Computed values

Task: estimate the OFR2 result for W5N6 [P63/mcm].
Answer: V/N 10.5 Å³/atom

Task: estimate the r2SCAN+rVV10 result for Tl2CeAg2Te4 [C2/m].
Answer: V/N 30.3 Å³/atom

Q: What does DFT-HSE06 give for Zn3InGaO6 [R3m]?
A: The V/N is 11.8 Å³/atom.

Task: estimate the DFT-r2SCAN result for CuSiAsTe [Pmn21].
Answer: V/N 23.1 Å³/atom

Q: What does r2SCAN+rVV10 give for BaHfN2 [P4/nmm]?
A: The V/N is 17.8 Å³/atom.

Task: estimate the DFT-r2SCAN result for Ti4VC5 [I4/mmm].
Answer: V/N 9.9 Å³/atom

Q: What does r2SCAN+rVV10 give for YMnIr [Imma]?
A: The V/N is 17.7 Å³/atom.

Q: What does DFT-r2SCAN give for Sc2PbN [P63/mmc]?
A: The V/N is 17.5 Å³/atom.

Task: estimate the optB86b-vdW result for BaZnAl [Cmcm].
Answer: V/N 30.0 Å³/atom

Task: estimate the DFT-r2SCAN result for Er3PdGe3 [C2/m] (no spin).
Answer: V/N 21.2 Å³/atom

Task: estimate the DFT-HSE06 result for Cu3SiS4 [Pmn21].
Answer: V/N 17.9 Å³/atom

Q: What does DFT-r2SCAN give for Hf24ZrGe7O64 [P-42m]?
A: The V/N is 10.9 Å³/atom.

Task: estimate the DFT-r2SCAN result for SrCaCrNbO6 [Pc].
Answer: V/N 11.9 Å³/atom

Q: What does r2SCAN+rVV10 give for Ba2Bi2O5 [P21/c]?
A: The V/N is 18.4 Å³/atom.

Task: estimate the DFT-r2SCAN result for In5Si [Cmmm].
Answer: V/N 25.0 Å³/atom

Task: estimate the r2SCAN+rVV10 result for ScTaC [P3m1].
Answer: V/N 15.1 Å³/atom